When K on Al's site in Ga7AlAs8 (space group F-43m) (an ordered alloy, with the pure elements as reservoirs) is calculated with HSE (remark: not converged with the cell's size; not checked against measurements), the formation energy in the 0 charge state with the Fermi level at the valence band maximum is 3.93 eV.

We ran r2SCAN with HSE06 band edges on S on As's site in InAl3As4 (space group P-43m) (an ordered alloy, in the growth that favours it most, with chemical potentials relative to the elements of -1.71 eV for S and -0.7 eV for As) (remark: not checked against measurements) and found that its formation energy in the +1 charge state with the Fermi level at the valence band maximum is -0.48 eV, its formation energy in the -1 charge state with the Fermi level at the valence band maximum is 3.67 eV and its defect formation enthalpy with the Fermi energy at midgap is 0.59 eV.

When the point defect O_i in cubic Al8SbAs7 (space group F-43m, No. 216) (ordered alloy, under the most favorable growth conditions for the defect, Δμ_O = -5.15 eV relative to the elemental phase) is calculated with r2SCAN with HSE06 band edges (remark: a lower state may be missing; not checked against measurements), the formation energy in the +2 charge state with the Fermi level at the valence band maximum is 3.20 eV, the formation energy in the +1 charge state with the Fermi level at the valence band maximum is 3.16 eV, the formation energy in the 0 charge state with the Fermi level at the valence band maximum is 3.61 eV, the formation energy in the -1 charge state with the Fermi level at the valence band maximum is 3.84 eV, the formation energy in the -2 charge state with the Fermi level at the valence band maximum is 4.46 eV and the defect formation enthalpy with the Fermi energy at midgap is 2.81 eV.

We ran r2SCAN with HSE06 band edges on the point defect Co_i in cubic Dy2O3 (space group Ia-3, No. 206) (best-case growth conditions for incorporation, μ_Co = 0 eV with the elemental standard state as zero) (remark: a lower state may be missing; an unsure finite-size correction; the guest's 4f shell is frozen; not checked against measurements) and found that its formation energy in the +4 charge state with the Fermi level at the valence band maximum is -4.77 eV.

We ran r2SCAN with HSE06 band edges on the point defect As_Mg in cubic MgZn3Se4 (space group P-43m, No. 215) (ordered phase of the alloy, optimal growth conditions for incorporation, chemical potentials of -0.01 eV (As) and -2.72 eV (Mg) relative to their elemental references) (remark: the defect may not keep this charge in a larger cell; an unsure finite-size correction; not checked against measurements) and found that its formation energy in the +3 charge state with the Fermi level at the valence band maximum is -0.20 eV.

We ran r2SCAN with HSE06 band edges on interstitial Cu in Zn2SnO4 (space group P4122) (in the growth that favours it most, with chemical potentials relative to the elements of 0 eV for Cu) (remark: a lower state may be missing; not checked against measurements) and found that its formation energy in the +2 charge state with the Fermi level at the valence band maximum is -2.11 eV, its formation energy in the +1 charge state with the Fermi level at the valence band maximum is -0.35 eV and its defect formation enthalpy with the Fermi energy at midgap is 1.16 eV.

When the point defect Al_Zn in tetragonal MgZnSe2 (space group P-4m2, No. 115) (ordered phase of the alloy, optimal growth conditions for incorporation, chemical potentials of -0.1 eV (Al) and 0 eV (Zn) relative to their elemental references) is calculated with r2SCAN+rVV10 with HSE06 band edges (remark: not checked against measurements), the formation energy in the +1 charge state with the Fermi level at the valence band maximum is -1.89 eV, the formation energy in the -1 charge state with the Fermi level at the valence band maximum is 4.56 eV and the defect formation enthalpy with the Fermi energy at midgap is -0.42 eV.

When F on O's site in alpha-NbO2 (space group I41/a) (on the 16f site with 3 Nb neighbours at a mean 2.08 Å, in the growth that favours it most, with chemical potentials relative to the elements of -4.08 eV for F and -3.82 eV for O) is calculated with r2SCAN with HSE06 band edges (remark: a lower state may be missing; not checked against measurements), the formation energy in the +1 charge state with the Fermi level at the valence band maximum is -0.66 eV and the defect formation enthalpy with the Fermi energy at midgap is 0.09 eV.

When the point defect Cu_Ge in cristobalite-like GeSe2 (space group I-42d, No. 122) (chemical potentials referenced to the elemental phases) is calculated with HSE (remark: not checked against measurements), the formation energy in the -3 charge state with the Fermi level at the valence band maximum is 6.70 eV.

We ran r2SCAN with HSE06 band edges on the point defect Pt_Al in alpha-Al2O3 (space group R-3c, No. 167) (optimal growth conditions for doping, Pt at 0 eV and Al at -6.62 eV on a chemical-potential scale where the pure elements are 0) (remark: an unsure finite-size correction; not checked against measurements) and found that its formation energy in the -5 charge state with the Fermi level at the valence band maximum is 35.20 eV.

When the point defect Gd_Sr in Aurivillius-phase SrBi2Ta2O9 (space group Cmc21, No. 36) (optimal growth conditions for doping, Gd at -6.62 eV and Sr at -5.08 eV on a chemical-potential scale where the pure elements are 0) is calculated with r2SCAN with HSE06 band edges (remark: the guest's 4f shell is frozen; not checked against measurements), the formation energy in the +1 charge state with the Fermi level at the valence band maximum is -2.46 eV and the defect formation enthalpy with the Fermi energy at midgap is -0.57 eV.

We ran r2SCAN with HSE06 band edges on the point defect As_O in monoclinic HfO2 (space group P21/c, No. 14) (4e site, 3×Hf + 1×O coordination, d_avg = 2.19 Å, optimal growth limit for incorporation, with μ_As − μ_As(elemental) = -0.22 eV and μ_O − μ_O(elemental) = -4.67 eV) (remark: not checked against measurements) and found that its formation energy in the -3 charge state with the Fermi level at the valence band maximum is 19.53 eV.

We ran r2SCAN+rVV10 with HSE06 band edges on the point defect B_S in 1T-HfS2 (space group P-3m1, No. 164) (optimal growth conditions for doping, B at -0.16 eV and S at -1.23 eV on a chemical-potential scale where the pure elements are 0) (remark: not converged with the cell's size; not checked against measurements) and found that its formation energy in the +4 charge state with the Fermi level at the valence band maximum is 0.79 eV.

When the point defect Rh_Al in tetragonal GaAlSb2 (space group P-4m2, No. 115) (ordered phase of the alloy, optimal growth conditions for incorporation, chemical potentials of -1.83 eV (Rh) and -0.48 eV (Al) relative to their elemental references) is calculated with r2SCAN+rVV10 with HSE06 band edges (remark: the defect may not keep this charge in a larger cell; not checked against measurements), the formation energy in the +2 charge state with the Fermi level at the valence band maximum is 3.05 eV and the formation energy in the -3 charge state with the Fermi level at the valence band maximum is 6.46 eV.

We ran r2SCAN+rVV10 with HSE06 band edges on Zn on Cd's site in Mg3CdTe4 (space group P-43m) (an ordered alloy, in the growth that favours it most, with chemical potentials relative to the elements of -0.04 eV for Zn and 0 eV for Cd) (remark: not checked against measurements) and found that its formation energy in the +2 charge state with the Fermi level at the valence band maximum is 0.70 eV, its formation energy in the 0 charge state with the Fermi level at the valence band maximum is 0.12 eV and its defect formation enthalpy with the Fermi energy at midgap is 0.12 eV.

When interstitial Pd in zinc-blende GaP (space group F-43m) (in the growth that favours it most, with chemical potentials relative to the elements of -0.68 eV for Pd) is calculated with r2SCAN with HSE06 band edges (remark: a lower state may be missing; not checked against measurements), the formation energy in the 0 charge state with the Fermi level at the valence band maximum is 2.09 eV and the defect formation enthalpy with the Fermi energy at midgap is 2.09 eV.

When the point defect Nb_Al in rhombohedral perovskite LaAlO3 (optimal growth conditions for doping, Nb at 0 eV and Al at -1.91 eV on a chemical-potential scale where the pure elements are 0) is calculated with r2SCAN with HSE06 band edges (remark: a lower state may be missing; not checked against measurements), the formation energy in the -2 charge state with the Fermi level at the valence band maximum is 13.34 eV.

When Ge on P's site in GaAl3P4 (space group P-43m) (an ordered alloy, in the growth that favours it most, with chemical potentials relative to the elements of 0 eV for Ge and -1.05 eV for P) is calculated with r2SCAN with HSE06 band edges (remark: not checked against measurements), the formation energy in the +3 charge state with the Fermi level at the valence band maximum is 1.98 eV, the formation energy in the +1 charge state with the Fermi level at the valence band maximum is 1.22 eV, the formation energy in the -1 charge state with the Fermi level at the valence band maximum is 2.33 eV and the defect formation enthalpy with the Fermi energy at midgap is 1.18 eV.

We ran r2SCAN with HSE06 band edges on the point defect Cu_Al in Y3Al5O12 garnet (Wyckoff 16a site with 6 O neighbours, mean distance 1.92 Å, under the most favourable growth conditions, Δμ_Cu = -0.47 eV and Δμ_Al = -6.85 eV relative to the elemental phases) (remark: not checked against measurements) and found that its formation energy in the +2 charge state with the Fermi level at the valence band maximum is -0.58 eV, its formation energy in the +1 charge state with the Fermi level at the valence band maximum is -0.01 eV, its formation energy in the 0 charge state with the Fermi level at the valence band maximum is 0.98 eV, its formation energy in the -1 charge state with the Fermi level at the valence band maximum is 4.02 eV, its formation energy in the -2 charge state with the Fermi level at the valence band maximum is 9.11 eV and its defect formation enthalpy with the Fermi energy at midgap is 0.89 eV.

We ran r2SCAN+rVV10 with HSE06 band edges on the point defect Y_Cd in CdTe (optimal growth conditions for doping, Y at -2.67 eV and Cd at 0 eV on a chemical-potential scale where the pure elements are 0) (remark: not checked against measurements) and found that its formation energy in the +1 charge state with the Fermi level at the valence band maximum is -0.01 eV and its defect formation enthalpy with the Fermi energy at midgap is 0.78 eV.

When the point defect Ar_i in monoclinic Al7BN8 (space group Cm, No. 8) (ordered alloy, under the most favorable growth conditions for the defect, Δμ_Ar = 0 eV relative to the elemental phase) is calculated with r2SCAN with HSE06 band edges (remark: a lower state may be missing; an unsure finite-size correction; not checked against measurements), the formation energy in the +4 charge state with the Fermi level at the valence band maximum is 1.84 eV.

We ran r2SCAN with HSE06 band edges on the point defect F_i in cubic La2O3 (space group Ia-3, No. 206) (best-case growth conditions for incorporation, μ_F = -3.83 eV with the elemental standard state as zero) (remark: a lower state may be missing; not checked against measurements) and found that its formation energy in the -1 charge state with the Fermi level at the valence band maximum is 2.08 eV and its defect formation enthalpy with the Fermi energy at midgap is -0.38 eV.

When the point defect Ag_Mo in 2H-MoSe2 (optimal growth conditions for doping, Ag at -0.16 eV and Mo at -2.17 eV on a chemical-potential scale where the pure elements are 0) is calculated with r2SCAN+rVV10 with HSE06 band edges (remark: the defect may not keep this charge in a larger cell; not checked against measurements), the formation energy in the -4 charge state with the Fermi level at the valence band maximum is 8.50 eV.

When the point defect W_i in 2H-MoTe2 (best-case growth conditions for incorporation, μ_W = 0 eV with the elemental standard state as zero) is calculated with r2SCAN+rVV10 with HSE06 band edges (remark: a lower state may be missing; the defect may not keep this charge in a larger cell; not checked against measurements), the formation energy in the -2 charge state with the Fermi level at the valence band maximum is 5.63 eV.

We ran r2SCAN+rVV10 with HSE06 band edges on the point defect Al_i in monoclinic As2Se3 (space group C2/m, No. 12) (best-case growth conditions for incorporation, μ_Al = -2.17 eV with the elemental standard state as zero) (remark: a lower state may be missing; not checked against measurements) and found that its formation energy in the -1 charge state with the Fermi level at the valence band maximum is 2.88 eV.

When the point defect Gd_Al in tetragonal Al2SbAs (space group P-4m2, No. 115) (ordered phase of the alloy, optimal growth conditions for incorporation, chemical potentials of -2.43 eV (Gd) and 0 eV (Al) relative to their elemental references) is calculated with r2SCAN+rVV10 with HSE06 band edges (remark: the guest's 4f shell is frozen; not checked against measurements), the formation energy in the 0 charge state with the Fermi level at the valence band maximum is 2.09 eV and the defect formation enthalpy with the Fermi energy at midgap is 2.09 eV.

We ran r2SCAN+rVV10 with HSE06 band edges on the point defect Sr_Sb in orthorhombic Sb2S3 (4c Wyckoff site, 6-fold coordinated by sulfur at 2.84 Å on average, optimal growth conditions for incorporation, strontium and antimony chemical potentials of -5.2 and -0.8 eV relative to the pure elements) (remark: not checked against measurements) and found that its formation energy in the +1 charge state with the Fermi level at the valence band maximum is 0.21 eV, its formation energy in the -1 charge state with the Fermi level at the valence band maximum is 1.11 eV and its defect formation enthalpy with the Fermi energy at midgap is 0.20 eV.

When the point defect K_Zr in polar orthorhombic ZrO2 (chemical potentials referenced to the elemental phases) is calculated with HSE (remark: a hybrid suits this metal reservoir poorly; not checked against measurements), the formation energy in the +3 charge state with the Fermi level at the valence band maximum is 9.39 eV and the formation energy in the +1 charge state with the Fermi level at the valence band maximum is 11.17 eV.

We ran HSE on the point defect K_Si in β-Si3N4 (chemical potentials referenced to the elemental phases) (remark: not checked against measurements) and found that its formation energy in the -3 charge state with the Fermi level at the valence band maximum is 16.34 eV.

When the point defect Mn_Cd in zinc-blende CdS (space group F-43m, No. 216) (optimal growth conditions for doping, Mn at -0.77 eV and Cd at 0 eV on a chemical-potential scale where the pure elements are 0) is calculated with r2SCAN with HSE06 band edges (remark: the defect may not keep this charge in a larger cell; not checked against measurements), the formation energy in the +3 charge state with the Fermi level at the valence band maximum is 1.08 eV and the formation energy in the +1 charge state with the Fermi level at the valence band maximum is 0.15 eV.

When the point defect Br_O in HfZrO4 (space group P21, No. 4) (ordered alloy, lattice site 2a, coordination shell Zr ×2, Hf ×1, O ×1 at avg. 2.21 Å, best-case growth for forming this defect, Δμ(Br) = -1.94 eV, Δμ(O) = -5.3 eV w.r.t. the pure elements) is calculated with r2SCAN with HSE06 band edges + a polaron self-interaction correction (remark: not converged with the cell's size; not checked against measurements), the formation energy in the 0 charge state with the Fermi level at the valence band maximum is 4.50 eV.

When the point defect Fe_Ga in β-Ga2O3 (Wyckoff position 4i, 6-fold coordinated by O at 2.00 Å on average, Δμi = 0 for all elements (elemental references)) is calculated with HSE (remark: a hybrid suits this metal reservoir poorly; not checked against measurements), the formation energy in the +2 charge state with the Fermi level at the valence band maximum is -0.27 eV.